Simulation summary

crystal & case & functional & remark & ¹⁷O C_Q [MHz] & η_Q \\
\hline
InGaZnO₄ (amorphous, quench rate = 3 K/ps) & O atom (bonded to 2 In and 1 Ga; 3.99 Å from the defect) at an O vacancy holding one H (charge -1; as H on metal; the missing O was bonded to 1 In, 1 Ga and 2 Zn; nearest metals Ga at 1.2 Å, Ga at 1.7 Å, Ga at 2.8 Å, Zn at 3.0 Å and In at 3.3 Å) & r2SCAN meta-GGA & such values missed their lab check; a learned potential made the glass; it may ionize in a larger cell; metals trap two of the electrons, and in HSE06 such forms are almost never as stable as charge +1 & 4.74 & 0.05 \\